Simulation summary

DFT-r2SCAN predicts that Y4CN (R-3m) has a formation energy of -0.8 eV/atom. Experiment gives BaSi2 (Pnma) a band gap of 1.3 eV. DFT-HSE06 predicts that orthorhombic BaSi2 has a calculated band gap of 1.2 eV. Measurements on MgO (Fm-3m) find a shear modulus of 130.8 GPa (periclase, 298 K) and a Young's modulus of 332 GPa (polycrystal). DFT-r2SCAN predicts that periclase (MgO) has a shear modulus G of 135 GPa and an elastic modulus of 319 GPa. derived from HSE06, and from the study of self-trapping (r2SCAN, with the carrier's self-interaction removed), with any spin-orbit correction predicts that HoTiTaO6 (P21/c, no. 14) (remark: 4f levels left out) has a calculated energy gap, corrected for any spin-orbit coupling, minus the depth of the self-trapped hole (STH) state measured from the VBM of 3.15 eV. r2SCAN+rVV10 predicts that Cs2NbSeBr5 (I4mm, no. 107) has a formation energy of -1.5 eV/atom. DFT-HSE06 gives InNb3O9 (Cc, no. 9) a calculated band gap of 3.8 eV. DFT-r2SCAN predicts that a (201) slab of LaPd4As2 (P42/mnm, no. 136) has a surface formation energy of 1.1 J/m². QSGW with the vertex predicts that In3AsP2 (Cc, no. 9) has a bandgap Eg (QSGW + vertex) of 1.18 eV and a minimum direct band gap from QSGW with vertex corrections of 1.18 eV. DFT-r2SCAN predicts that a (331) slab of La3IrCd3 (Fd-3m, no. 227) has a surface formation energy of 0.9 J/m². r2SCAN+rVV10 predicts that a (10-10) slab of NiAgSn2 (P-3m1, no. 164) (spin-paired calculation) has an electron work function of 4.4 eV. Experiment gives Mn3O4 (I41/amd) a saturation moment per atom of 0.264 μB (body-centred tetragonal, 0 K). DFT-r2SCAN gives tetragonal spinel Mn3O4 a net spin moment of 0.0 μ_B/atom. r2SCAN+rVV10 predicts that KBaPO4 (Pnma, no. 62) has a shear modulus G of 34 GPa and an elastic modulus of 87 GPa.